compound & symmetry & system & theory & remark & result & measured \\
\hline
Zr4RuRh (101) surface & P4/mmm & thickness t = 6.2 Å & DFT (r2SCAN) & - & average nearest-neighbour interatomic distance 2.588 angstrom; film thickness (nucleus to nucleus) 5.307 angstrom; minimum distance between any two atoms 2.465 angstrom & - \\
CrCo2 (010) surface & Cmcm & thickness t = 6.4 Å & DFT (r2SCAN) & doubtful & DOS within ~0.2 eV of E_F 1.122 states/eV per atom; spin polarization around the Fermi energy -26.30 %; largest atomic spin magnetic moment 1.910 Bohr magnetons & - \\
Sc5ZrRu6 (001) surface & Immm & thickness t = 13.5 Å & hybrid DFT (HSE06) & - & theoretical VBM–CBM gap 0.00 eV & - \\
BaAl2Sn2 & I4/mmm & neutral Ba vacancy, 25-atom cell & DFT (r2SCAN) & - & DOS within ~0.4 eV of E_F 0.371 states/eV per atom & - \\
Zr2AgAl2 & P4/mbm & neutral point defect Ag_Zr, relative to the pure elements, supercell of 40 atoms & optB88-vdW & doubtful: it includes the strain energy of another functional's geometry & E_f 1.43 eV & - \\
Mn & I-43m & - & DFT (r2SCAN) & doubtful & unit cell dimension a 9.402 angstrom & a = 8.91 Å (polycrystal, 295 K, X-ray diffraction) \\
CsRb3Br4F4 & Amm2 & - & r2SCAN+D4 & - & hole effective mass (harmonic mean over directions) 2.300 m₀; energy of mixing ΔE_mix (reference states: RbBrF and CsBrF, both in space group I4/mmm) 6.743 meV atom⁻¹ & - \\
HfTiTe4 & P-3m1 & point defect As_Te (site 2 of 4), 1 out of 24 & r2SCAN+D3(BJ) & - & unit cell dimension a 3.876 angstrom; cell length c 26.19 angstrom; average bond length at the dopant site (3 nearest neighbors) 2.519 angstrom; relative variation of the volume per atom -0.798 % & - \\
Ti4C3Bi (11-20) surface & R-3m & thickness t = 4.7 Å & DFT (r2SCAN) & - & surface formation energy 2.46 J/m^2 & - \\
CoPtNi2Al4 (110) surface & P4mm & thickness t = 10.2 Å & DFT (PBEsol) & - & net magnetization 0.03 μ_B/atom & - \\
Sn3Si2 & Imma & neutral point defect V_Si (site 2 of 2), 30-atom supercell, Sn-rich conditions & MS-B86bl & doubtful: it includes the strain energy of another functional's geometry & E_f 2.13 eV & - \\
Y3AgCu2 & P4/mmm & - & N12 & doubtful: it includes the strain energy of another functional's geometry & enthalpy of formation -0.19 eV/atom & - \\